Computed values

1. Na4ThS4 (space group C2/m): r2SCAN+rVV10 electron mass (along b) 0.69 m_e, electron mass (along a) 1.5 m_e
2. Y3NTe3 (space group P21/c): r2SCAN+rVV10 electron mass (normal to the ab plane) 0.71 m_e, electron mass (along a) 1.6 m_e, electron mass (along b) 1.6 m_e
3. K2GeF4 (space group Cmcm): DFT (r2SCAN) electron mass (along c) 0.34 m_e, electron mass (along b) 6.0 m_e, electron mass (along a) 8.6 m_e
4. orthorhombic Rb2LiNbSe4 (space group Fddd, No. 70): r2SCAN+rVV10 electron mass (along a) 0.85 m_e, electron mass (along b) 1.8 m_e, electron mass (along c) 4.1 m_e
5. monoclinic C12H18BaN8O10 (space group C2, No. 5): r2SCAN+rVV10 electron mass (along b) 2.7 m_e
6. tetragonal Sr2AcAlO5 (space group I4/mcm, No. 140): DFT (r2SCAN) electron mass (in the ab plane) 1.7 m_e, electron mass (along c) 0.81 m_e
7. trigonal Tl3Mn2SnF9 (space group P-3m1, No. 164): r2SCAN+U electron mass (in the ab plane) 1.0 m_e, electron mass (along c) 0.74 m_e
8. ZrSnO4 (space group I-4m2): DFT (r2SCAN) electron mass (in the ab plane) 0.47 m_e, electron mass (along c) 0.60 m_e